First-principles data

[SevenNet-l3i5 (machine-learned potential)] LuN in Fm-3m: K0 = 178 GPa
[PBE] rhombohedral Ga₂MgP₂ in #166: K0 = 67 GPa